compound	symmetry	case	functional	remark	electron affinity (EA) [eV]
In₄Ga₂TeSe₅	Cm	ultrathin sheet, 2L	optB88-vdW	doubtful	5.1